First-principles data

formula & system & functional & remark & min E_seg vs. substitutional solute in bulk Cu (E_seg < 0: segregation favored) [eV] \\
\hline
Mg at the Σ13 (320)[001] STGB in fcc Cu & one solute atom per 0.69 nm² & r²SCAN & this method missed its lab check & -0.72 \\
Ti at the Cu/TiN coincidence phase boundary with (111) planes facing each other and N-terminated TiN & one solute atom per 0.66 nm², matched at 4:3 surface cells, rotated by 30°, TiN strained by -2.4% and -2.4% & r²SCAN & not checked against measurements; an idealized interface, with no sites tried inside the TiN; the two sides sheared, so it depends on the coverage & -2.63 \\